{"compound": "ZnSiN₂ (zinc silicon nitride)", "space_group": "R3m", "system": "(112̄0) surface, 6.1 Å slab", "method": "HSE06@PBE", "computed smallest direct gap [eV]": 2.736}
{"compound": "SiGe", "space_group": "P1", "system": "neutral Ge interstitial, 48-atom cell", "method": "r2SCAN", "largest shift of a host atom [Å]": 0.171}